| crystal | symmetry | case | method | remark | result |
|---|---|---|---|---|---|
| monoclinic InAl5As5Sb | Cm, No. 8 | neutral In self-interstitial, 36-atom supercell, referenced to the pure elements | LDA | doubtful: it includes the strain energy of another functional's geometry | formation enthalpy 2.27 eV |
| PdNi | C2/m | (001) surface, 4.3 Å film | WC | - | work function Φ 5.12 eV |
| Y3NiAlS7 | P63 | As substituting for S (site 3 of 3), 1 in 14 | r2SCAN0 | - | calculated highest occupied to lowest unoccupied eigenvalue gap 2.250 eV; total spin magnetic moment of the cell 3 μ_B; largest on-site spin moment 1.486 μ_B |
| Ti4Cu2O | Fd-3m | - | SOGGA11 | - | near-Fermi-level density of states (DOS, window half-width ≈ 0.4 eV) 0.988 states/eV per atom; largest on-site spin moment 0.000 μ_B |